DFT results

With WC, we obtain for a sheet of NbMoTe4 a density of states within about 0.2 eV of the Fermi level of 0.734 states/eV per atom.